First-principles data

compound; symmetry; functional; remark; result
trigonal RbLi₂ScAs₂; P3̄m1; DFT-LDA; -; electron effective mass 0.59 m_e
Hg4STe3; Cm; Stillinger-Weber (force field); without LO-TO splitting; ω_max(Γ) 322 cm⁻¹